Computed values

The reaction O-H* + O-GeCl3* → (O)2GeCl2* + HCl (later ligand exchange; following O-H* + GeCl4 → O-GeCl3* + HCl; the grafted Ge is bonded to one O of the surface) on non-crystalline SiO$_2$ with 4.1 surface OH per nm² (surface supercell of 1.45 nm²) was studied in transition-state theory on r2SCAN+rVV10 (remark: this method missed its lab check on barriers; a higher saddle may lie on the way; one patch of a glass that a learned potential made), where its log₁₀ of the first-order rate constant for barrier crossing at 100 °C, in s⁻¹ equals -2.8, its log₁₀ of the first-order rate constant for barrier crossing at 200 °C, in s⁻¹ equals 0.4, its log₁₀ of the first-order rate constant for barrier crossing at 300 °C, in s⁻¹ equals 2.4 and its log₁₀ of the first-order rate constant for barrier crossing at 400 °C, in s⁻¹ equals 3.9.
amorphous Ru30Ta45C25 (melt-quenched, atoms at rest) was studied in PBEsol + Kubo-Greenwood (remark: the same calculation in r2SCAN missed its lab check on glasses; a learned potential made the glass), where its residual resistivity equals 176 micro-ohm cm.
An O atom (bonded to 3 Ga; 2.96 Å from the defect) at an O vacancy with one H 4.1 Å away (charge +1; as H on metal; the missing O was bonded to 3 Ga; the metals nearest to the vacant site are Ga at 2.2 Å, Ga at 2.6 Å, Ga at 2.9 Å, Ga at 3.1 Å and Ga at 3.1 Å) in amorphous indium gallium oxide with an atomic In:Ga ratio of 1:5 was studied in LAK on r2SCAN geometries (remark: such values missed their lab check; a learned potential made the glass), where its ¹⁷O quadrupole coupling constant (C_Q) equals 4.63 MHz.
Within RPBE on r2SCAN geometries, tantalum diffusion via vacancies in W (Pm$\bar{3}$n) (substitutional on the W site, paired with V_W) (remark: the same calculation in r2SCAN missed its lab check on differences between solutes) is found to have an intrinsic diffusion activation energy (equilibrium vacancies) of 6.40 eV and an activation energy for diffusion with a frozen-in vacancy concentration of 2.93 eV.
Within HSE06-D3(BJ)//r2SCAN+rVV10, the reaction N-HfCl3* + N2H4 → N-HfCl2(NHNH2)* + HCl (co-reactant's ligand exchange; following N-H* + HfCl4 → N-HfCl3* + HCl; the grafted Hf is bonded to one N and three NH2 of the surface) on β-Si3N4(0001) with 6.0 NH2 and 6.0 NH per nm² (1.50 nm² cell) (remark: r2SCAN+rVV10 missed its lab check on barriers; a higher saddle may lie on the way) is found to have an activation barrier, largest rise from a minimum to a saddle of 1.20 eV.
Within HISS, an interstitial nitrogen atom (N$_{\mathrm{i}}$) in baddeleyite (ZrO$_2$) (net spin moment: 0 μB for charge -1, 1 μB for charge -2) (remark: a lower electronic state was found; one charge is never the lowest (negative U); one vibration describes it poorly; the carrier changes its orbital on the way; from an extrapolated curve; such barriers missed their lab check, and real ones can be far lower) is found to have a ΔE$_b$ for electron capture, q = -1 (classical, from potential energy curves along the configuration coordinate) of 0.95 eV and a non-radiative electron-capture barrier by Marcus theory, starting from charge state -1 of 0.48 eV.
Within RPBE//rev-vdW-DF2, an adlayer of Al(CH3) on Al/Cu-terminated θ-CuAl2(101) (1.41 nm² cell) (remark: not checked against measurements; lies above a mixture of thinner and denser layers in rev-vdW-DF2) is found to have an average formation energy per adsorbed species at 2.8 per square nanometre, referred to solid aluminum and the gases CH$_4$ and H$_2$ of 0.36 eV.
A sulfur antisite on the zinc site (SZn) in zincblende ZnS (charge +2, Cs symmetry, local vibrational mode: the 3rd highest of 3 found about its light atoms, mostly of atoms other than the defect's S, in a phonon gap) was studied in PBEsol at r2SCAN's lattice (remark: its lab check passed, but had no case like this; the structure may be metastable in r2SCAN; the ground state's spin is unsure; the defect has a further local mode, which wasn't calculated), where its ω$_{harm}$ (64-site cell, 1 k-point) equals 235 cm^-1.